* gaseous Ni(PF3)3, name: tris(trifluorophosphine)nickel: binary-encounter-Bethe (BEB) theory on Hartree-Fock orbitals with an ωB97M-V threshold (remark: not checked against measurements; its ionization threshold is unsure; Hartree-Fock's electronic state may differ from DFT's) total electron ionization (EI) cross-section maximum 17.8 Å², energy of the electron-impact ionisation cross-section maximum 122 eV
* initially clean Si(111)-(2×2) adatom–rest-atom surface after adsorption of 11.7 H atoms per nm², periodic surface cell, 1.53 nm² in area: r2SCAN+rVV10 (remark: a rebuilt layer, which a real surface needn't reach; from a provisional projection) average ICOHP of the H-Si bonds for added H coordinated to 1 Si -5.98 eV, ⟨ICOBI⟩(H–Si), added H, CN_Si = 1 0.95
* gaseous CuCl(py), name: chloro(pyridine)copper: ωB97M-V//ωB97X-D3(BJ) (remark: not checked against measurements; the double hybrid and the other functionals disagree) vertical ionisation energy (VIE) 8.54 eV, IE_ad 8.46 eV
* H + Kr system (two neutral atoms in free space), lowest-energy electronic solution found, vs. two non-interacting atoms: scalar-relativistic CCSD(T) (remark: not checked against measurements) potential energy of interaction with the atoms 2 Å apart 0.509 eV, potential energy of interaction with the atoms 2.2 Å apart 0.283 eV, potential energy of interaction with the atoms 2.4 Å apart 0.151 eV, potential energy of interaction with the atoms 2.6 Å apart 0.075 eV
* interstitial O in amorphous In-Ga-Zn oxide (In:Ga:Zn = 1:1:2), at a site where it rests at charge 0 as a peroxide ion, with O bonded to Ga at 1.94 Å, Zn at 1.98 Å, Zn at 2.24 Å, and O bonded to Zn at 2.09 Å, Zn at 2.22 Å, Fermi level at the conduction band minimum, against ½O2: DD-PBE0 (remark: a learned potential made the glass; not checked against measurements, and a related check on crystals missed; a single hole may be bound too weakly; one site in one model) formation energy at charge -1 -0.22 eV
* monoclinic ZrO2, Zr self-interstitial (Zr_i), energetically preferred configuration in each charge state: DD-r2SCAN (remark: not checked against measurements) algebraically smallest eigenvalue of Pij, the elastic dipole tensor, in the +2 charge state with EF at the valence-band edge (positive if the crystal expands) 8.6 eV, middle eigenvalue of the elastic dipole tensor, charge state +2, EF at the valence band maximum (positive for lattice expansion) 22.8 eV, maximum principal elastic dipole, charge +2, EF − E_VBM = 0 (positive for expansion) 25.6 eV
* the Σ3 (774)/(558)[1-10] asymmetric tilt grain boundary in bcc W: r2SCAN meta-GGA (remark: not checked against measurements) work of separation 5.25 J/m2
* amorphous Ga-Zn oxide (Ga:Zn = 2:1), O atom (bonded to 3 Ga; 2.65 Å from the defect) at an O vacancy (charge +2; the missing O was bonded to 2 Ga and 2 Zn; nearest metals Ga at 1.8 Å, Zn at 2.3 Å, Zn at 2.6 Å, Ga at 2.6 Å and Zn at 3.0 Å): HSE06 on r2SCAN geometries (remark: such values missed their lab check; a learned potential made the glass; includes a lasting rearrangement of the glass) ¹⁷O NMR quadrupolar coupling parameter C_Q 6.71 MHz
* aqueous reaction H15FSi10 (SMILES F[Si]12[SiH2][SiH]3[SiH2][SiH]([SiH2][SiH]([SiH2]3)[SiH2]1)[SiH2]2) + H2O2 → H15FOSi10 (SMILES F[Si]12O[SiH2][SiH]3[SiH2][SiH]([SiH2][SiH]([SiH2]3)[SiH2]1)[SiH2]2) + H2O, purely implicit solvation in pure water, undissociated molecules at 1 M: LC-ωPBE-D3(BJ)/SMD//B3LYP-D4 (remark: checked against only a few measurements) ΔG of reaction (25 °C) -488.4 kJ mol⁻¹
* MgO (Fm-3m), vacancy–N defect pair (VMg–NO), charge -2, spin 1/2, about C4v symmetry, nucleus: O with 5 Mg at 1.97 to 2.05 Å, 3.11 Å from the atom with the most spin, mean of 4 alike: HSE06 hybrid DFT oxygen-17 hyperfine interaction tensor eigenvalue closest to zero -1.62 MHz, intermediate-magnitude principal value of the ¹⁷O hyperfine tensor -1.62 MHz, principal component of A(¹⁷O) with the largest absolute value -7.86 MHz, core contribution to the ¹⁷O Fermi contact term 1.49 MHz
* zinc-blende Si0.5Ge0.5, interstitial H atom (H_i), ordered compound, not a random alloy, M_tot(q = +1) = 0 μB, M_tot(q = 0) = 1 μB, q = 0 in a local, not global, energy minimum: DD-r2SCAN (remark: one charge is never the lowest (negative U); such values missed their lab check) vertical emission energy for radiative capture of an electron by the defect in charge state +1 0.27 eV, vertical optical ionization energy, electron to the conduction band, initial charge state 0 0.40 eV, photon energy of vertical emission on hole capture at charge 0, if radiative 0.70 eV, vertical photoionisation energy for hole release from charge state +1 0.83 eV
* gas-phase reaction CH3CH(OH)CH2NCH2 → CH3CHCHNCH2 + H2O: transition-state theory on CCSD(T)//PBE0-D3(BJ) with Lindemann falloff (remark: the same calculation in ωB97M-V missed its lab check on main-group rates) log10(k_uni/s⁻¹) at 300 °C, 100 Pa N2 buffer gas -10.9
* TaI3 adsorbed on N-terminated ε-TaN(10-11): r2SCAN+rVV10//rev-vdW-DF2 (remark: the same calculation in rev-vdW-DF2 missed its lab check; some starts fell apart, so it may be short-lived) Ead (negative = bound) -6.89 eV, formation energy E_f with respect to solid tantalum and gaseous HI and H2 -6.82 eV
* one Pd atom on free-standing monolayer 1H-MoSe2 with two neighbouring empty Se columns, where it lands: r2SCAN+rVV10 q_Bader(Pd) -0.22 e, μ_Pd (Hirshfeld) 0.00 μB, total spin magnetic moment 0 μB, nearest-neighbor Pd–Mo distance 2.46 Å, nearest-neighbor Pd–Se distance 2.56 Å
* Mn at the coherent twin boundary of a Σ3 (111)[1-10] symmetric tilt bicrystal of fcc Rh, taking the place of rhodium atoms, 3.2 solute atoms per square nanometre: LDA + Landauer transport (remark: the same calculation in r2SCAN missed its lab check on pure metals' clean boundaries; what a magnetic solute adds depends strongly on the functional; may not be converged) spin-up RA product 0.228 fΩ m², spin-down resistance-area product 0.470 fΩ m²
* oxygen vacancy near the a-SiO2/a-InGaZnO4 interface, 2.2 Å from interface 1 in a-InGaZnO4, coordinated by 1 Ga, 1 In and 1 Zn: HSE06 hybrid DFT (remark: one site in one model; a metastable level; the glass itself may hold the carrier; this method missed its lab check) Et − Ev (+1/0), a-InGaZnO4 1.87 eV, trap depth below the conduction band of amorphous InGaZnO4, +1/0 transition 0.75 eV, Et − Ev (+1/0), a-SiO2 2.24 eV, trap depth below the conduction band of amorphous SiO2, +1/0 transition 5.23 eV
* β-Ga2O3 (C2/m), interstitial H atom (H_i), q = +1: HSE06 hybrid DFT on-site spring constant k_min of hydrogen in the most compliant direction 6.9 eV/Å², intermediate principal value of the onsite force-constant tensor Φii of the hydrogen atom 7.4 eV/Å², H self-force constant along the stiffest principal axis 13.7 eV/Å²
* monoclinic HfO2, Si atom occupying a Hf lattice site (SiHf), neutral, Si relaxed off-center, directionally averaged: HSE06 (partly with r2SCAN force constants) + T-matrix and Boltzmann transport (remark: the same calculation in r2SCAN missed its lab check; the host's anharmonic force constants fit less well than usual) defect concentration for a 10% reduction in lattice thermal conductivity at 300 K 2.7e+19 per cm³, defect concentration for a 50% reduction in lattice thermal conductivity at 300 K 4e+20 per cm³
* reaction RuCl2(CO)3(g) + CH3OH(g) → Ru(s) + HCHO(g) + 3 CO(g) + 2 HCl(g): ωB97M(2) with measured sublimation enthalpies (remark: the same calculation in ωB97M-V missed its lab check) enthalpy of reaction at 298 K 2.28 eV
* corundum (Al2O3), N–C defect pair (NO–CO), charge -1, C1 symmetry, local vibrational mode: the only one: r2SCAN meta-GGA (remark: its lab check passed, but had no case like this) ¹²C→¹³C isotope shift of the harmonic frequency for the defect's C atom -28.8 cm-1, isotopic shift in harmonic frequency on replacing the defect's ¹⁴N with ¹⁵N -0.6 cm-1
* pseudomorphic Pd on bare WC(0001), ending in W: r2SCAN+rVV10 (remark: this method missed its lab check on wetting) Eb(1 ML) = (E_slab + N E_atom − EML/slab)/N 5.30 eV
* beta-Si3N4 (P63/m), interstitial Ti, charge +1, spin 3/2, about S6 symmetry, nucleus: Ti with 6 N at 2.43 Å, part of the defect and with the most spin: HSE06 hybrid DFT (remark: transition-metal guests' couplings missed their lab check; the orbital term is left out, and may be large) titanium-47 axial hyperfine parameter b, defined by A∥ = a + 2b -1.35 MHz
* unsaturated bond on a Ga atom bonded to three As atoms, close to the interface of Al2O3 on In0.5Ga0.5As(110), 0.8 Å inside In0.5Ga0.5As from its lower (110) interface with Al2O3 (interface 2): HSE06 hybrid DFT (remark: one site in one model; this method failed its lab check on Si and SiC) effective electron correlation energy, U_eff, of the defect in charge state 0 0.01 eV
* single Zr atom on freestanding monolayer 1H-MoS2 with an O_S substitutional defect in the upper face: HSE06+rVV10 on r2SCAN+rVV10 geometries (remark: the same calculation in r2SCAN+rVV10 missed its lab check; a lower state that displaces an atom of the sheet isn't counted) binding energy at the most stable site, relative to the free atom (positive = bound) 4.57 eV, energy at the most stable site relative to an adatom on the pristine sheet -1.44 eV